Computed values

Q: What does RPBE//rev-vdW-DF2 give for AlH(dmap) adsorbed on Al/Cu-terminated η2-CuAl(001) (axes b < c < a) (dmap: 1-dimethylamino-2-propoxide) (remark: the same calculation in rev-vdW-DF2 missed its lab check)?
A: The formation energy relative to Al(s), CH₄(g), H₂O(g), NH₃(g) and H₂(g) is 4.02 eV.

Task: estimate the DFT-HSE06 result for O_i point defect near the interface of a-Al₂O₃ on a-In₃GaZn₂O₈ (2.5 Å into the amorphous In3GaZn2O8 from interface 2, bonded to 1 Ga + 2 In + 1 Zn at charge +1, bonded to 3 In + 1 Zn at charge -2, Fermi level at the VBM of amorphous In3GaZn2O8, against O2 molecules) (remark: one site in one model; not checked against measurements).
Answer: defect formation energy in charge state 0 1.07 eV and defect formation energy in charge state -2 4.96 eV